Computed values

We ran LAK on NbW3Se8 (niobium tungsten selenide) (Pmm2) (-3% [100] uniaxial strain) and found that its near-Fermi-level density of states (DOS, window half-width ≈ 0.4 eV) is 0.242 states/eV per atom. When Ta3WSi2 (C2) (+2.4% shear strain between [001] and [010]) is calculated with LDA, the near-Fermi-level density of states (DOS, window half-width ≈ 0.4 eV) is 0.636 states/eV per atom. We ran r²SCAN on Au5Ag6Sb3 (gold silver antimonide) (P3m1) (remark: doubtful) and found that its near-Fermi-level density of states (DOS, window half-width ≈ 0.4 eV) is 0.315 states/eV per atom. We ran LDA on AlTa2C3 (aluminum tantalum carbide) (Cmcm) and found that its near-Fermi-level density of states (DOS, window half-width ≈ 0.4 eV) is 0.197 states/eV per atom. We ran r²SCAN on Sr3Zr2RuO9 (strontium zirconium ruthenium oxide) (P4/mmm) and found that its near-Fermi-level density of states (DOS, window half-width ≈ 0.4 eV) is 0.136 states/eV per atom, its spin polarization P close to the Fermi level is -80.30 % and its maximum site-projected spin moment is 1.211 μ_B. When CaMgPt6O8 (calcium magnesium platinum oxide) (Pm-3) (+1% isotropic strain within the (110) plane) is calculated with GGA-PBE (remark: doubtful), the near-Fermi-level density of states (DOS, window half-width ≈ 0.4 eV) is 0.224 states/eV per atom. We ran LDA on TaW2MoSe8 (tantalum tungsten molybdenum selenide) (Pmm2) (-2% isotropic strain within the (010) plane) (remark: doubtful) and found that its near-Fermi-level density of states (DOS, window half-width ≈ 0.4 eV) is 0.279 states/eV per atom. We ran GGA-PBEsol on Co3Ni4Si4 (P3m1) (on the lattice of Co3Ni4Ge4) and found that its near-Fermi-level density of states (DOS, window half-width ≈ 0.4 eV) is 0.844 states/eV per atom. We ran LDA on NbWSn2Te8 (niobium tungsten tin telluride) (P3m1) (pressure: 6 GPa) and found that its near-Fermi-level density of states (DOS, window half-width ≈ 0.4 eV) is 0.547 states/eV per atom. We ran LDA (VWN) on ZrTa2C3 (zirconium tantalum carbide) (P-3m1) (+3.6% isotropic strain within the (0001) plane) and found that its near-Fermi-level density of states (DOS, window half-width ≈ 0.4 eV) is 0.292 states/eV per atom. When Ag5SnPbO6 (silver tin lead oxide) (P312) (-1.5% [11-20] uniaxial strain) is calculated with RPBE, the near-Fermi-level density of states (DOS, window half-width ≈ 0.4 eV) is 0.124 states/eV per atom. When Ag5InBiO6 (silver indium bismuth oxide) (P312) is calculated with LAK, the near-Fermi-level density of states (DOS, window half-width ≈ 0.4 eV) is 0.154 states/eV per atom. When Cr2MoO9 (P-3m1) (on the lattice of Re2MoO9) is calculated with GGA-PBEsol (remark: doubtful), the near-Fermi-level density of states (DOS, window half-width ≈ 0.4 eV) is 0.576 states/eV per atom. We ran rev-vdW-DF2 on Mo3SnSe8 (molybdenum tin selenide) (Pmm2) (same cell size and shape as Mo3SnS8) and found that its near-Fermi-level density of states (DOS, window half-width ≈ 0.4 eV) is 0.299 states/eV per atom. We ran rSCAN on Ru5Si3 (ruthenium silicide) (Pbam) (+2.4% [001] uniaxial strain) and found that its near-Fermi-level density of states (DOS, window half-width ≈ 0.4 eV) is 0.663 states/eV per atom. We ran r²SCAN on Fe3CoNi8 (Pmmm) and found that its near-Fermi-level density of states (DOS, window half-width ≈ 0.4 eV) is 0.532 states/eV per atom, its spin polarization P close to the Fermi level is -49.00 % and its maximum site-projected spin moment is 3.135 μ_B. We ran GGA-PBE on ZrTi5N6 (zirconium titanium nitride) (C2/m) (+1% isotropic strain within the (001) plane) and found that its near-Fermi-level density of states (DOS, window half-width ≈ 0.4 eV) is 0.440 states/eV per atom, its E_strained − E_unstrained is 3.014 meV atom⁻¹ and its direction-averaged in-plane stress σip (positive for tension) is 4.840 GPa. We ran BLYP on IrAl5 (R-3c) and found that its near-Fermi-level density of states (DOS, window half-width ≈ 0.4 eV) is 0.412 states/eV per atom. When the Ru-Rh-Al compound RuRhAl2 (P2/m) is calculated with WC, the near-Fermi-level density of states (DOS, window half-width ≈ 0.4 eV) is 0.362 states/eV per atom. We ran GFN1-xTB (tight binding) on Si2CGe (Cm) (+1.2% [100] uniaxial strain) and found that its near-Fermi-level density of states (DOS, window half-width ≈ 0.4 eV) is 0.121 states/eV per atom, its E_strained − E_unstrained is 1.286 meV atom⁻¹ and its stress along the uniaxial loading direction (positive for tension) is 1.977 GPa. We ran LDA on Mn2FePd9 (P4/mmm) (on the lattice of Mn2FeNi9) and found that its near-Fermi-level density of states (DOS, window half-width ≈ 0.4 eV) is 0.932 states/eV per atom, its spin polarization P close to the Fermi level is 11.96 % and its maximum site-projected spin moment is 3.094 μ_B. We ran GGA-PBE on NiCr2Se4 (Fd-3m) (+0.75% uniaxial strain along [001]) (remark: doubtful) and found that its near-Fermi-level density of states (DOS, window half-width ≈ 0.4 eV) is 0.551 states/eV per atom, its spin polarization P close to the Fermi level is 56.83 %, its maximum site-projected spin moment is 2.783 μ_B, its E_strained − E_unstrained is 0.161 meV atom⁻¹ and its stress along the uniaxial loading direction (positive for tension) is 0.422 GPa. We ran rev-vdW-DF2 on SiMo4Ge7 (Pm) (+1% isotropic strain within the (001) plane) and found that its near-Fermi-level density of states (DOS, window half-width ≈ 0.4 eV) is 0.153 states/eV per atom, its E_strained − E_unstrained is 3.134 meV atom⁻¹ and its direction-averaged in-plane stress σip (positive for tension) is 3.059 GPa. We ran LDA on Al3Ga3N4Sb2 (P3m1) (pressure: 8 GPa) and found that its near-Fermi-level density of states (DOS, window half-width ≈ 0.4 eV) is 0.217 states/eV per atom. We ran revPBE on W2CoPtP2 (Pmn21) (-1.5% biaxial strain in the (001) plane) and found that its near-Fermi-level density of states (DOS, window half-width ≈ 0.4 eV) is 0.627 states/eV per atom. When HfB12 (hafnium boride) (Fm-3m) is calculated with GGA-PBE, the near-Fermi-level density of states (DOS, window half-width ≈ 0.4 eV) is 0.097 states/eV per atom. We ran GGA-PBE on Zr4SiC (Imma) (same cell size and shape as Ti4SiC) and found that its near-Fermi-level density of states (DOS, window half-width ≈ 0.4 eV) is 0.571 states/eV per atom. When TaMn2 (P63/mmc) (-1% biaxial strain in the (10-10) plane) is calculated with GGA-PBEsol, the near-Fermi-level density of states (DOS, window half-width ≈ 0.4 eV) is 1.411 states/eV per atom, the E_strained − E_unstrained is 2.926 meV atom⁻¹ and the direction-averaged in-plane stress σip (positive for tension) is -3.931 GPa. Experiment gives unstrained Fe3O4 (Fd-3m) an ordered moment of 4 μB (powder, for Fe, 298 K, A (tetrahedral) site, room temperature uncertain). When Fe3O4 (Fd-3m) (+1.6% biaxial strain in the (110) plane) is calculated with TPSS (remark: not the ground state), the near-Fermi-level density of states (DOS, window half-width ≈ 0.4 eV) is 0.688 states/eV per atom, the spin polarization P close to the Fermi level is -95.82 % and the maximum site-projected spin moment is 3.504 μ_B. When CuNiSe2 (P3m1) (+2% biaxial strain in the (0001) plane) is calculated with LDA, the near-Fermi-level density of states (DOS, window half-width ≈ 0.4 eV) is 0.606 states/eV per atom. When ZrWN2 (zirconium tungsten nitride) (P-6) is calculated with GGA-PBEsol, the near-Fermi-level density of states (DOS, window half-width ≈ 0.4 eV) is 0.167 states/eV per atom. We ran GGA-PBEsol on VSnSe4 (P-3m1) and found that its near-Fermi-level density of states (DOS, window half-width ≈ 0.4 eV) is 0.491 states/eV per atom, its spin polarization P close to the Fermi level is 69.65 % and its maximum site-projected spin moment is 1.281 μ_B.